We ran RPBE + dilute-defect thermodynamics on tetragonal Al<sub>3</sub>Hf in I4/mmm (Hf-rich by 0.2 at.%, D0_22 phase) (remark: the same calculation in r2SCAN missed its lab check on diffusion in compounds) and found that its effective activation energy for Al-vacancy-mediated diffusion in the basal plane at 300 °C (formation + migration) is 2.78 eV, its effective activation energy for Hf-vacancy-mediated diffusion in the basal plane at 300 °C (formation + migration) is 5.20 eV, its Arrhenius activation energy of D<sub>⊥c</sub> for the Al antisite-vacancy pair at 300 °C, including defect formation and migration is 7.96 eV, its Arrhenius activation energy of D<sub>⊥c</sub> for the Hf antisite-vacancy pair at 300 °C, including defect formation and migration is 2.74 eV, its effective activation energy for divacancy-mediated diffusion in the basal plane at 300 °C (formation + migration) is 5.21 eV and its Q<sub>eff</sub> (E<sub>f</sub> + E<sub>m</sub>) for diffusion via Al interstitials, ⊥ c, 300 °C is 2.26 eV.